[r2SCAN] AuAl2 (Fm-3m), dissolved Cu, rich limits set by the pure elements or spontaneous vacancies, ignoring other compounds (remark: this method missed its lab check; this route is in doubt): equilibrium activation energy of diffusion by Al vacancies, from its most stable site (Au-rich) = 2.17 eV, equilibrium activation energy of diffusion by Al vacancies, from its most stable site (Al-rich) = 4.54 eV
[optB86b-vdW on r2SCAN geometries] Al1 Sc1 (Pm-3m), Si impurity, rich limits from the elemental reference phases or the onset of spontaneous vacancy formation, neglecting secondary compound phases (remark: the same calculation in r2SCAN missed its lab check; this route is in doubt): equilibrium activation energy of diffusion by Al vacancies, from its most stable site (Sc-rich) = 2.75 eV, equilibrium activation energy of diffusion by Al vacancies, from its most stable site (Al-rich) = 3.70 eV